First-principles data

Compound & Space group & Case & Method & Result \\
\hline
B2NP & P-4m2 & - & PET-OMat-S (machine-learned potential) & lowest optical phonon at the zone centre (negative if imaginary) 254.3 cm⁻¹ \\
Cu₂CdGeS₂Se₂ & Fmm2 & (001)-plane biaxial strain: -3.6% & DFT-PBEsol & lowest optical phonon at the zone centre (negative if imaginary) 48.34 cm⁻¹ \\
HgZnCdSe3 & Cc & -1% uniaxial strain along [010] & PET-OMat-S (machine-learned potential) & lowest optical phonon at the zone centre (negative if imaginary) 27.66 cm⁻¹ \\
GaSb2BAs4 & P3m1 & on the lattice of GaAl2BAs4 & DFT-r2SCAN & lowest optical phonon at the zone centre (negative if imaginary) -64.63 cm⁻¹ \\
FeCuP & P4/nmm & - & SevenNet-l3i5 (machine-learned potential) & lowest optical phonon at the zone centre (negative if imaginary) 53.54 cm⁻¹ \\
Nb₅In₃ & Cmmm & - & PET-MAD-S 1.6 (machine-learned potential) & lowest optical phonon at the zone centre (negative if imaginary) 103.7 cm⁻¹ \\
Ca₂NI & P6₃/mmc & - & DFT-r2SCAN & lowest optical phonon at the zone centre (negative if imaginary) 52.33 cm⁻¹; mean electronic relative permittivity 5.163; long-wavelength refractive index (mean over directions) 2.272; birefringence (extraordinary less ordinary index) 0.011 \\
Ag₂SeI₄ & I4/m & lattice fixed to that of Ag₂TeI₄ & DFT-PBEsol & lowest optical phonon at the zone centre (negative if imaginary) 35.21 cm⁻¹; mean electronic relative permittivity 7.124; long-wavelength refractive index (mean over directions) 2.669 \\
In₄AlP₃Sb₂ & Imm2 & lattice fixed to that of In₄AlAs₃Sb₂ & DFT-r2SCAN & lowest optical phonon at the zone centre (negative if imaginary) 39.28 cm⁻¹ \\
In₅AlAs₆ & R3 & - & DFT-PBEsol & lowest optical phonon at the zone centre (negative if imaginary) 40.61 cm⁻¹ \\
TiAl3-type TaPd₃ & - & uniaxial [100] strain of +2.4% & EAM (force field) & lowest optical phonon at the zone centre (negative if imaginary) 90.13 cm⁻¹ \\
Ag₂CdZrO₄ & I-4 & - & DFT-r2SCAN & lowest optical phonon at the zone centre (negative if imaginary) 18.02 cm⁻¹ \\
ζ′-Au₅Sn & - & under an applied pressure of 5 GPa & DFT-PBEsol & lowest optical phonon at the zone centre (negative if imaginary) 46.72 cm⁻¹ \\
ScTiAg₈ & P4/m & - & DFT-r2SCAN & lowest optical phonon at the zone centre (negative if imaginary) 82.05 cm⁻¹ \\
MgHg₃S₄ & P3m1 & - & vdW-DF-cx & lowest optical phonon at the zone centre (negative if imaginary) 16.92 cm⁻¹ \\
TaTiRu₃ & Cmcm & - & DFT-PBEsol & lowest optical phonon at the zone centre (negative if imaginary) 72.05 cm⁻¹ \\